First-principles data

LaScSi2O7 (space group C2) by r²SCAN → lattice parameter a 6.942 Å, b-axis length 8.808 Å, lattice parameter c 4.676 Å
NiSi2 (space group Fm-3m), (111) surface, 9.4 Å film by PBEsol → nearest-neighbor distance averaged over all atoms 2.306 Å, distance between the top and bottom atomic planes of the slab 7.514 Å, min. internuclear distance 2.295 Å